First-principles data

NaInSiO₄ (I-4, no. 82) by DFT (PBEsol) -> volume 15 Å³ per atom
ordered Be₂Zn₀.₅Cd₀.₅Se₃ (P1, no. 1) by MACE-MPA-0 (machine-learned potential) -> volume 20 Å³ per atom
ordered Cs₀.₅Rb₀.₅HgBi (P4mm, no. 99) by r2SCAN-L -> volume 40 Å³ per atom
MnMg₃Se₄ (P-42m, no. 111) by HISS -> volume 26 Å³ per atom